Computed values

Within r2SCAN, a carbon self-interstitial next to substitutional boron on the silicon site (C<sub>i</sub>–B<sub>Si</sub>) in 4H-SiC (4H polytype, charge -1, Cs symmetry, atom: the defect's B, with 3 C as neighbours) is found to have an on-site force constant (stiffest axis, with all other atoms held) of 41.5 eV/Å², an on-site force constant (middle axis, with all other atoms held) of 28.0 eV/Å² and an on-site force constant (softest axis, with all other atoms held) of 13.4 eV/Å².
Cl loss from SiCl<sub>2</sub>OCH(CH<sub>2</sub>N(CH<sub>3</sub>)<sub>2</sub>)(CH<sub>3</sub>)* to give SiClOCH(CH<sub>2</sub>N(CH<sub>3</sub>)<sub>2</sub>)(CH<sub>3</sub>)* + Cl* on the Ni/Si-terminated (111) facet of NiSi was studied in optB88-vdW//rev-vdW-DF2 (remark: the same calculation in rev-vdW-DF2 missed its lab check), where its activation barrier from the adsorbed reactant equals 0.20 eV.
an O vacancy near the interface of SiO2 on the polar faces of GaN (0.7 Å into the amorphous SiO2 from interface 1, the Ga face, (0001), of GaN against SiO2, at a site bonded to 2 Ga + 1 Si) was studied in HSE06 (remark: one site in one model; a metastable level; this method missed its lab check; includes rebonding), where its vertical level above valence band of GaN (charge +1 to 0) equals 2.89 eV, its relaxation energy after the vertical transition (charge +1 to 0) equals 1.39 eV, its vertical level above valence band of GaN (charge 0 to +1) equals 0.27 eV, its relaxation energy after the vertical transition (charge 0 to +1) equals 1.23 eV and its mass-weighted displacement ΔQ between the charge states (+1/0) equals 4.0 amu^½ Å.
RuCl2(CO)2(ads) → RuCl2(CO)(ads) + CO(ads) on N-covered Ru(0001), initial N coverage 5.9 atoms nm⁻² (supercell area of 1.02 nm²) was studied in harmonic transition-state theory on optB88-vdW//rev-vdW-DF2 (remark: the same calculation in rev-vdW-DF2 missed its lab check on clean surfaces' barriers; the barrier may be too high, as the path starts above the reactants' lowest state; the saddle has no imaginary mode on a rigid slab), where its log10 of the forward rate constant in s⁻¹ (200 °C) equals -0.3, its log10 of the forward rate constant in s⁻¹ (300 °C) equals 1.8 and its log10 of the forward rate constant in s⁻¹ (400 °C) equals 3.4.
Within r²SCAN+rVV10, single Mo atom on suspended single-layer 1H-MoS<sub>2</sub> with one V_S in the top face (deposited from above, final relaxed position) (remark: this method missed its lab check) is found to have a height above the sheet's mid-plane of 1.95 Å.
RP-structured Sr<sub>2</sub>TiO<sub>4</sub> (cell and ions fully relaxed at 0 GPa, I4/mmm, Ruddlesden-Popper prototype axes ordered a ≤ b) was studied in LDA (remark: this method missed its lab check), where its lattice constant a equals 3.834 Å, its lattice constant b equals 3.834 Å, its lattice constant c equals 12.378 Å and its volume per formula unit equals 90.99 Å³.
TiO<sub>2</sub>:Al,Ta (rutile, 1 Al_Ti + 1 Ta_Ti in 8 f.u.) ((110) film commensurately strained to a IrO<sub>2</sub> substrate, minimum-energy configuration among those examined, Cm symmetry, ideal rutile axes ordered a ≤ b) was studied in LDA (remark: not checked against measurements; for one orientation of the dopants), where its lattice constant a equals 4.457 Å, its lattice constant b equals 4.457 Å, its lattice constant c equals 3.140 Å, its volume per formula unit equals 31.18 Å³ and its largest deviation of a cell angle from 90° equals 0.2 degrees.
Within B2GP-PLYP-D3(BJ)//ωB97X-D3(BJ), the gas-phase electron-impact dissociative ionization e + SO<sub>2</sub> → SO⁺ + O + 2e (remark: not checked against measurements) is found to have a thermochemical threshold energy at 0 K of 15.69 eV.
Within ωB97M(2)//PBE0-D3(BJ), the gas-phase reaction SiI3CH3 → CH3 + SiI3 (remark: not checked against measurements) is found to have a reaction enthalpy at 298 K of 362.8 kJ/mol.
The etch reaction MgCl2(s) + 2 NMe3(g) → MgCl2(NMe3)2(g) of bulk MgCl2 (R-3m) was studied in HSE06-D3(BJ)//r²SCAN+rVV10 (remark: only r2SCAN+rVV10 has a lab check's verdict), where its overall reaction energy per atom removed equals 0.16 eV.
atomic Si adsorbed on Al-terminated θ-CuAl2(001) was studied in optB88-vdW//rev-vdW-DF2 (remark: the same calculation in rev-vdW-DF2 missed its lab check), where its formation energy (against SiH4(g) and H2(g)) equals -0.36 eV.
Within r²SCAN on r²SCAN+rVV10 geometries, a surface W atom (bonded to 10 W, and to I of the adsorbate; level with the adsorbate-free surface's top heavy atom; one of 4 alike) beside intact adsorbed HfI4 on bare W(110) slab (coverage = 0.88/nm2) (remark: partly dissociated, with a bond stretched by over 18%) is found to have a Bader charge of W (ground state) of 0.04 e and a Bader charge of W (with the core hole, counting its charge) of -0.54 e.
Within r²SCAN+rVV10, B-substituted wurtzite AlN (8.33% cation-site substitution) (single-domain (0001) epitaxial film, -1% biaxial strain, alloy modeled by one Al<sub>44</sub>B<sub>4</sub>N<sub>48</sub> SQS) is found to have a clamped-ion piezoelectric constant e33 of -0.50 C/m², an internal-strain part of the piezoelectric constant e33 of 1.66 C/m² and a clamped-ion elastic constant C33 of 515 GPa.
An O atom (bonded to 3 In; 3.08 Å from the defect) at an O vacancy (charge 0; the missing O was bonded to 3 In; nearest metals In at 1.8 Å, In at 1.8 Å, In at 3.0 Å, In at 3.2 Å and In at 3.5 Å) in amorphous In-Ga-Zn-O (In:Ga:Zn = 10:1:1) was studied in LAK on r²SCAN geometries (remark: such values missed their lab check; a learned potential made the glass), where its quadrupole coupling C_Q of ¹⁷O equals 4.59 MHz.
Within ωB97X-D3(BJ), the gas-phase reaction Hf(CH3)2Cp2 + Si(OH)(CH3)(OSiH3)2 → Hf(OSi(CH3)(OSiH3)2)(CH3)2Cp + CpH (second reactant: a molecular model of a silanol beside a methyl; surface modeled: a low-k organosilicate) is found to have a reaction entropy at 298 K and 1 bar of -1.1 J/(mol K) and a zero-point contribution to the reaction enthalpy of -6.2 kJ/mol.
Within HSE06//r²SCAN+rVV10, the removal of one surface atom as H2O(g) on hydroxylated bixbyite In2O3(111), with 3.4 bridging OH per nm², after adsorbing 1.1 HCl per nm² (1.78 nm² cell) (remark: not checked against measurements; a rebuilt layer, which a real surface needn't reach; an upper bound) is found to have a removal energy (at the easiest site found, with any ligands taken from the surface) of 0.98 eV.